Calculated properties

CdZn₃S₂Se₂ (space group Cm) / GLLB-SC / conduction-band effective mass 0.15 mₑ
KNaMg2Ge4O10F2 (space group C2/m) / r²SCAN+rVV10 / conduction-band effective mass 0.44 mₑ
GaRbGeCl₆ (space group P312) / SCAN+rVV10 / conduction-band effective mass 1.02 mₑ
PtMg₂O₄ (space group Cmmm) / GGA-PBEsol (remark: doubtful: two programs disagree under PBEsol) / conduction-band effective mass 0.75 mₑ
NbGaSr₂O₆ (space group I4/m) / AM05 (remark: doubtful) / conduction-band effective mass 1.39 mₑ
Tl₂ZnSe₄ (space group I-4) / r²SCAN+D3(BJ) / conduction-band effective mass 0.08 mₑ
BiAuCsRb (space group Ama2) / r2SCAN meta-GGA / conduction-band effective mass 0.23 mₑ
HfHgN₂ (space group R-3m) / GGA-PBEsol (remark: doubtful) / conduction-band effective mass 0.39 mₑ
Cd₃ZnMg₂S₂Se₄ (space group P1) / r²SCAN+SOC / conduction-band effective mass 0.18 mₑ
BiCsSTe (space group R3m) / r²SCAN+SOC / conduction-band effective mass 0.19 mₑ
BiOsBa₂O₆ (space group R-3) / r²SCAN+rVV10 (remark: not the ground state) / conduction-band effective mass 0.59 mₑ
TaAlCa₂O₆ (space group Fm-3m) / GGA-PBEsol / conduction-band effective mass 0.73 mₑ
Ca6Si2SO (space group C2/m) / DFT-LDA / conduction-band effective mass 0.19 mₑ
Y₃LaSe₈ (space group Cm) / r2SCAN meta-GGA / conduction-band effective mass 1.15 mₑ
HgRuSrH₆ (space group R3m) / r2SCAN meta-GGA (remark: doubtful) / conduction-band effective mass 2.01 mₑ
Sr2TeI2 (space group R-3m) / rVV10 / conduction-band effective mass 0.59 mₑ
HfBi₂MgO₆ (space group R3) / MS0 / conduction-band effective mass 0.63 mₑ
GaAsSe4 (space group P-42c) / DFT-LDA (remark: doubtful: it relaxed to a cell whose proportions differ from the given one's by over 8%) / conduction-band effective mass 0.57 mₑ
AuK₄RbSb₂ (space group R-3m) / r2SCAN meta-GGA / conduction-band effective mass 0.23 mₑ
TaBa₂NaO₅ (space group Immm) / r²SCAN+D3(BJ)-ATM / conduction-band effective mass 0.52 mₑ
MoLi₂OF₅ (space group Cm) / GGA-PBEsol (remark: doubtful) / conduction-band effective mass 6.02 mₑ
VMg₂N₃ (space group C2/c) / GGA-PBEsol / conduction-band effective mass 0.96 mₑ
K₂RbGd₃S₆ (space group C2/m) / v2-sregTM (remark: doubtful) / conduction-band effective mass 0.52 mₑ
CaTeO₄ (space group P2/c) / HSE06 hybrid DFT / conduction-band effective mass 0.52 mₑ